{"compound": "(100)-oriented tetragonal NbVB surface", "space_group": "I4/mmm", "system": "8.2 Å thick", "method": "r2SCAN meta-GGA", "mean distance to the nearest neighbour [Å]": 2.316, "distance between the film's outermost nuclei [Å]": 6.909, "shortest distance between two atoms [Å]": 2.175}
{"compound": "(100)-oriented tetragonal Na2InGaSe4 surface", "space_group": "I-4", "system": "13.4 Å thick", "method": "HSE06 hybrid DFT", "mean distance to the nearest neighbour [Å]": 2.535, "distance between the film's outermost nuclei [Å]": 13.18, "shortest distance between two atoms [Å]": 2.310}
{"compound": "Fe4CoAl", "space_group": "P4/mmm", "system": "(101) surface, 10.7 Å film", "method": "r2SCAN meta-GGA", "mean distance to the nearest neighbour [Å]": 2.443, "distance between the film's outermost nuclei [Å]": 10.01, "shortest distance between two atoms [Å]": 2.376}
{"compound": "NbMo6", "space_group": "R-3", "system": "(10-10) surface, 10.2 Å film", "method": "r2SCAN meta-GGA", "mean distance to the nearest neighbour [Å]": 2.631, "distance between the film's outermost nuclei [Å]": 9.328, "shortest distance between two atoms [Å]": 2.496}
{"compound": "(101)-oriented tetragonal RhSn2 surface", "space_group": "I4/mcm", "system": "8.5 Å thick", "method": "r2SCAN meta-GGA", "mean distance to the nearest neighbour [Å]": 2.692, "distance between the film's outermost nuclei [Å]": 7.034, "shortest distance between two atoms [Å]": 2.629}
{"compound": "(100)-oriented tetragonal UCuPO surface", "space_group": "P4/nmm", "system": "7.4 Å thick", "method": "GGA-PBEsol", "mean distance to the nearest neighbour [Å]": 2.223, "distance between the film's outermost nuclei [Å]": 5.882, "shortest distance between two atoms [Å]": 2.130}
{"compound": "ZnIn8", "system": "(100) surface slab, t_film ≈ 10 Å, surface ∥ parent {110}_cubic, outermost In → Al", "method": "GGA-PBEsol", "mean distance to the nearest neighbour [Å]": 2.975, "height between the outermost atoms [Å]": 7.811, "distance from a replaced site to the nearest atom of the rest of the film [Å]": 2.850}
{"compound": "(001)-oriented monoclinic Ti2Ta2Nb2C3 surface", "space_group": "C2/m", "system": "14.5 Å thick", "method": "GGA-PBEsol", "mean distance to the nearest neighbour [Å]": 2.121, "distance between the film's outermost nuclei [Å]": 12.17, "shortest distance between two atoms [Å]": 2.085}
{"compound": "Ta5Ru6Pt", "space_group": "Immm", "system": "(010) surface, 10.2 Å film", "method": "r2SCAN meta-GGA", "mean distance to the nearest neighbour [Å]": 2.588, "distance between the film's outermost nuclei [Å]": 9.614, "shortest distance between two atoms [Å]": 2.486}
{"compound": "(10-10)-oriented hexagonal Mg3La3IrPd2 surface", "space_group": "P-62m", "system": "6.5 Å thick", "method": "GGA-PBEsol", "mean distance to the nearest neighbour [Å]": 2.811, "distance between the film's outermost nuclei [Å]": 4.985, "shortest distance between two atoms [Å]": 2.679}
{"compound": "In4SnTe5", "space_group": "I4/mmm", "system": "(100) surface, 8.8 Å film", "method": "r2SCAN meta-GGA", "mean distance to the nearest neighbour [Å]": 2.972, "distance between the film's outermost nuclei [Å]": 7.714, "shortest distance between two atoms [Å]": 2.865}
{"compound": "TiMo3", "space_group": "P21/m", "system": "(010) surface, 8.8 Å film", "method": "r2SCAN meta-GGA", "mean distance to the nearest neighbour [Å]": 2.625, "distance between the film's outermost nuclei [Å]": 6.585, "shortest distance between two atoms [Å]": 2.574}
{"compound": "Ti2TaRu3", "space_group": "Cmmm", "system": "(010) surface, 13.0 Å film", "method": "r2SCAN meta-GGA", "mean distance to the nearest neighbour [Å]": 2.631, "distance between the film's outermost nuclei [Å]": 11.15, "shortest distance between two atoms [Å]": 2.543}
{"compound": "(001)-oriented tetragonal RhNi4Cu4 surface", "space_group": "I4/mmm", "system": "3.5 Å thick", "method": "GGA-PBEsol", "mean distance to the nearest neighbour [Å]": 2.405, "distance between the film's outermost nuclei [Å]": 1.858, "shortest distance between two atoms [Å]": 2.373}
{"compound": "(110)-oriented orthorhombic Hf2ZrCoCu2Al3 surface", "space_group": "Amm2", "system": "3.7 Å thick", "method": "r2SCAN meta-GGA", "mean distance to the nearest neighbour [Å]": 2.453, "distance between the film's outermost nuclei [Å]": 3.416, "shortest distance between two atoms [Å]": 2.398}
{"compound": "(010)-oriented monoclinic Y2NiGe surface", "space_group": "P21/m", "system": "4.1 Å thick", "method": "r2SCAN meta-GGA", "mean distance to the nearest neighbour [Å]": 2.524, "distance between the film's outermost nuclei [Å]": 2.077, "shortest distance between two atoms [Å]": 2.495}
{"compound": "(11-20)-oriented rhombohedral CaCuZnAl surface", "space_group": "R3m", "system": "8.5 Å thick", "method": "r2SCAN meta-GGA", "mean distance to the nearest neighbour [Å]": 2.577, "distance between the film's outermost nuclei [Å]": 6.521, "shortest distance between two atoms [Å]": 2.408}
{"compound": "(10-10)-oriented hexagonal BaIr surface", "space_group": "P63/mmc", "system": "11.3 Å thick", "method": "r2SCAN meta-GGA", "mean distance to the nearest neighbour [Å]": 2.785, "shortest distance between two atoms [Å]": 2.397}
{"compound": "CaLaAgSe3", "space_group": "P21/m", "system": "(001) surface, 17.9 Å film", "method": "HSE06 hybrid DFT", "mean distance to the nearest neighbour [Å]": 2.835, "distance between the film's outermost nuclei [Å]": 15.84, "shortest distance between two atoms [Å]": 2.624}
{"compound": "CsYbI3", "space_group": "Pnma", "system": "(001) surface, 12.5 Å film", "method": "GGA-PBEsol", "mean distance to the nearest neighbour [Å]": 3.167, "distance between the film's outermost nuclei [Å]": 11.71, "shortest distance between two atoms [Å]": 2.943}
{"compound": "(110)-oriented tetragonal VNi surface", "space_group": "P4/mmm", "system": "7.0 Å thick", "method": "r2SCAN meta-GGA", "mean distance to the nearest neighbour [Å]": 2.448, "distance between the film's outermost nuclei [Å]": 5.265, "shortest distance between two atoms [Å]": 2.423}
{"compound": "Pd2Au4In3", "space_group": "C2/c", "system": "(001) surface, 10.2 Å film", "method": "r2SCAN meta-GGA", "mean distance to the nearest neighbour [Å]": 2.728, "distance between the film's outermost nuclei [Å]": 9.799, "shortest distance between two atoms [Å]": 2.659}
{"compound": "(100)-oriented orthorhombic PtZn3 surface", "space_group": "Pmmn", "system": "8.7 Å thick", "method": "r2SCAN meta-GGA", "mean distance to the nearest neighbour [Å]": 2.607, "distance between the film's outermost nuclei [Å]": 6.839, "shortest distance between two atoms [Å]": 2.563}
{"compound": "monoclinic Hf3Se4Te2", "space_group": "C2/m", "system": "free-standing 2D crystal, 1 layer thick", "method": "HSE06+D3", "mean distance to the nearest neighbour [Å]": 2.706, "height between the outermost atoms [Å]": 3.587, "lattice constant a [Å]": 3.828, "lattice constant b [Å]": 19.81}